Calculated properties

r2SCAN predicts that K2CuCoO4 [I-4] has a magnetization M of 0.50 Bohr magnetons per atom.

PBE predicts that Sc7Ti3Ge2Si8 [No. 6] has a magnetization M of 0.00 Bohr magnetons per atom.

PBE predicts that Li3BSe3 [P63/m] has a magnetization M of 0.00 Bohr magnetons per atom.

r2SCAN+D4 gives VBr4F [Fmm2] a magnetization M of 0.00 Bohr magnetons per atom.

r2SCAN predicts that Sr3FeO5 [No. 123] (remark: the magnetic order is undecided) has a magnetization M of 0.42 Bohr magnetons per atom.

r2SCAN gives Tl3PS6 [C2] a magnetization M of 0.00 Bohr magnetons per atom.

r2SCAN gives KNb2O5 [No. 11] a magnetization M of 0.00 Bohr magnetons per atom.

r2SCAN gives BaPt2O4 [No. 2] a magnetization M of 0.00 Bohr magnetons per atom.

r2SCAN predicts that FeAlO3 [Pna21] has a magnetization M of 0.00 Bohr magnetons per atom. Experiment gives it a saturation moment per atom of 0.08 μB (orthorhombic, powder, approximate, spontaneous magnetization per Fe).

PBE predicts that CaTiF6 [Fm-3m] has a magnetization M of 0.00 Bohr magnetons per atom.

r2SCAN gives ScCo [Pm-3m] a magnetization M of 0.00 Bohr magnetons per atom.

r2SCAN gives Er3Cu3Sb4 [No. 220] (remark: 4f moments left out) a magnetization M of 0.00 Bohr magnetons per atom.

r2SCAN+rVV10 gives KInSn2S6 [C2/m] a magnetization M of 0.00 Bohr magnetons per atom.

r2SCAN predicts that FeIr [P-6m2] has a magnetization M of 0.00 Bohr magnetons per atom.

PBE gives SiP2O7 [No. 82] a magnetization M of 0.00 Bohr magnetons per atom.

r2SCAN gives Y3Mg2Sn3 [No. 193] a magnetization M of 0.11 Bohr magnetons per atom.

r2SCAN predicts that Mg3ScN3 [No. 194] has a magnetization M of 0.00 Bohr magnetons per atom.

r2SCAN+rVV10 gives Hg3Ga2Br8 [No. 2] a magnetization M of 0.00 Bohr magnetons per atom.

r2SCAN predicts that V2CoH6 [No. 71] has a magnetization M of 0.00 Bohr magnetons per atom.

r2SCAN gives BaMg2In2N4 [P-3m1] a magnetization M of 0.00 Bohr magnetons per atom.

PBE gives VBe12 [No. 139] a magnetization M of 0.00 Bohr magnetons per atom.

PBE predicts that LiSc7Mg2 [No. 187] has a magnetization M of 0.22 Bohr magnetons per atom.

r2SCAN gives BaEu2(BO3)2 [No. 5] a magnetization M of 1.27 Bohr magnetons per atom.

r2SCAN+rVV10 gives Na2S3 [No. 63] a magnetization M of 0.00 Bohr magnetons per atom.